Computed values

[r2SCAN+rVV10] Ga2 Ge1 N4 Zn1 (#121): volume = 11 Å³ per atom
[r2SCAN] V4Mn3Os (Pmmm), no spin: volume = 12 Å³ per atom